ωB97M-V/SMD//B3LYP-D4 with no outer waters predicts that aqueous-phase [Ge(C₆H₅O₇)(OH)₂(H₂O)]− (octahedral, singlet, ligand bound by 1 alcohol O and 2 carboxyl O, protonated at carboxyl O; ligand, in any protonation state: citrate) has an energy of the highest occupied molecular orbital of -9.955 eV, a LUMO eigenvalue (state may have diffuse character) of 0.695 eV, a solvation energy from a continuum solvent model of -305.0 kJ/mol and an electric dipole moment μ (centre-of-mass origin) of 9.49 D. ωB97M-V/SMD//B3LYP-D4 with no outer waters predicts that Cu(C₃H₃NS)(H₂O)₅²⁺ (aq) (octahedral, doublet, ligand bound by 1 ring N; ligand, in any protonation state: thiazole) has an energy of the highest occupied molecular orbital of -9.962 eV, a LUMO eigenvalue (state may have diffuse character) of -1.018 eV, a solvation energy from a continuum solvent model of -826.5 kJ/mol and an electric dipole moment μ (centre-of-mass origin) of 12.48 D. ωB97M-V/SMD//B3LYP-D4 with no outer waters predicts that aqueous-phase [Au(OH)₄]− (square planar, S = 0) has an energy of the highest occupied molecular orbital of -9.711 eV, a LUMO eigenvalue (state may have diffuse character) of 0.301 eV, a solvation energy from a continuum solvent model of -293.2 kJ/mol and an electric dipole moment μ (centre-of-mass origin) of 5.33 D. ωB97M-V/SMD//B3LYP-D4 with no outer waters gives the neutral complex [Hf(C₃H₂O₄)(OH)₂(H₂O)₃] in water (distorted pentagonal bipyramidal, singlet, ligand bound by 2 carboxyl O; ligand, in any protonation state: malonate) an energy of the highest occupied molecular orbital of -10.036 eV, a LUMO eigenvalue (state may have diffuse character) of 0.566 eV, a solvation energy from a continuum solvent model of -272.9 kJ/mol and a total dipole moment of 22.39 D. ωB97M-V/SMD//B3LYP-D4 with no outer waters gives aqueous-phase [Ga(C₆H₄O₂)₂(H₂O)]− (trigonal bipyramidal, singlet, ligand bound by 4 phenolic O; ligand, in any protonation state: catecholate) an energy of the highest occupied molecular orbital of -7.433 eV, a LUMO eigenvalue (state may have diffuse character) of 0.656 eV, a solvation energy from a continuum solvent model of -265.9 kJ/mol and an electric dipole moment μ (centre-of-mass origin) of 6.94 D. ωB97M-V/SMD//B3LYP-D4 with no outer waters predicts that Co(OH)(H₂O)₅²⁺ (aq) (octahedral coordination, spin singlet) has an energy of the highest occupied molecular orbital of -10.790 eV, a LUMO eigenvalue (state may have diffuse character) of -0.788 eV, a solvation energy from a continuum solvent model of -979.6 kJ/mol and an electric dipole moment μ (centre-of-mass origin) of 3.66 D. ωB97M-V/SMD//B3LYP-D4 with no outer waters gives aqueous-phase [HfCl(OH)₄(H₂O)]− (octahedral coordination, spin singlet) an energy of the highest occupied molecular orbital of -9.666 eV, a LUMO eigenvalue (state may have diffuse character) of 0.698 eV, a solvation energy from a continuum solvent model of -323.0 kJ/mol and an electric dipole moment μ (centre-of-mass origin) of 8.27 D. ωB97M-V/SMD//B3LYP-D4 with no outer waters gives aqueous [MnCl4]²⁻ (tetrahedral, sextet) an energy of the highest occupied molecular orbital of -8.874 eV, a LUMO eigenvalue (state may have diffuse character) of 0.763 eV, a solvation energy from a continuum solvent model of -692.3 kJ/mol and an electric dipole moment μ (centre-of-mass origin) of 0.01 D. ωB97M-V/SMD//B3LYP-D4 with no outer waters gives aqueous-phase [MoOCl(OH)₃(H₂O)]− (spin-1/2, in a distorted octahedral environment) an energy of the highest occupied molecular orbital of -8.538 eV, a LUMO eigenvalue (state may have diffuse character) of 0.325 eV, a solvation energy from a continuum solvent model of -283.3 kJ/mol and an electric dipole moment μ (centre-of-mass origin) of 6.07 D. ωB97M-V/SMD//B3LYP-D4 with no outer waters predicts that [Au(C₃H₃O₄)(OH)(H₂O)₂]⁺ in aqueous solution (square planar, singlet, ligand bound by 1 carboxyl O, protonated at carboxyl O; ligand, in any protonation state: malonate) has an energy of the highest occupied molecular orbital of -10.984 eV, a LUMO eigenvalue (state may have diffuse character) of -1.632 eV, a solvation energy from a continuum solvent model of -349.7 kJ/mol and an electric dipole moment μ (centre-of-mass origin) of 7.36 D. ωB97M-V/SMD//B3LYP-D4 with no outer waters gives Co(C₂H₃N₃)₂(H₂O)₄²⁺ (aq) (octahedral, quartet, ligand bound by 2 ring N, protonated at ring N ×2; ligand, in any protonation state: 1,2,4-triazole) an energy of the highest occupied molecular orbital of -10.289 eV, a LUMO eigenvalue (state may have diffuse character) of 0.496 eV, a solvation energy from a continuum solvent model of -789.4 kJ/mol and an electric dipole moment μ (centre-of-mass origin) of 10.80 D. ωB97M-V/SMD//B3LYP-D4 with no outer waters predicts that WO(OH)(H₂O)₄²⁺ (aq) (spin-1/2, in a distorted octahedral environment) has an energy of the highest occupied molecular orbital of -9.305 eV, a LUMO eigenvalue (state may have diffuse character) of -0.506 eV, a solvation energy from a continuum solvent model of -1062.0 kJ/mol and an electric dipole moment μ (centre-of-mass origin) of 14.55 D. ωB97M-V/SMD//B3LYP-D4 with no outer waters gives [Bi(C₂O₄)(H₂O)₆]⁺ in aqueous solution (square antiprismatic, singlet, ligand bound by 2 carboxyl O; ligand, in any protonation state: oxalate) an energy of the highest occupied molecular orbital of -9.997 eV, a LUMO eigenvalue (state may have diffuse character) of 0.475 eV, a solvation energy from a continuum solvent model of -561.3 kJ/mol and an electric dipole moment μ (centre-of-mass origin) of 29.32 D. ωB97M-V/SMD//B3LYP-D4 with no outer waters gives Cd(C₃H₄N₂)(H₂O)₅²⁺ (aq) (octahedral, singlet, ligand bound by 1 ring N, protonated at ring N; ligand, in any protonation state: pyrazole) an energy of the highest occupied molecular orbital of -9.891 eV, a LUMO eigenvalue (state may have diffuse character) of 0.267 eV, a solvation energy from a continuum solvent model of -837.2 kJ/mol and an electric dipole moment μ (centre-of-mass origin) of 10.89 D. ωB97M-V/SMD//B3LYP-D4 with no outer waters predicts that Sc(HO₂)(H₂O)₅²⁺ (aq) (distorted pentagonal bipyramidal, singlet, ligand bound by 1 O and 1 OH, protonated at coordinated O; ligand, in any protonation state: peroxide) has an energy of the highest occupied molecular orbital of -10.592 eV, a LUMO eigenvalue (state may have diffuse character) of 0.354 eV, a solvation energy from a continuum solvent model of -960.2 kJ/mol and an electric dipole moment μ (centre-of-mass origin) of 12.72 D. ωB97M-V/SMD//B3LYP-D4 with no outer waters gives the neutral complex [Hg(C₃H₃O₄)(OH)(H₂O)₂] in water (distorted seesaw, singlet, ligand bound by 1 carboxyl O, protonated at carboxyl O; ligand, in any protonation state: malonate) an energy of the highest occupied molecular orbital of -10.533 eV, a LUMO eigenvalue (state may have diffuse character) of 0.295 eV, a solvation energy from a continuum solvent model of -120.5 kJ/mol and a total dipole moment of 8.65 D.